Simulation summary

The etch reaction AlF3(s) + CH3SH(g) → AlF2(SCH3)(g) + HF(g) of solid AlF3 [R-3c] was studied in rev-vdW-DF2//r²SCAN+rVV10 (remark: only r2SCAN+rVV10 has a lab check's verdict), where its energy of the overall reaction per atom removed equals 3.53 eV.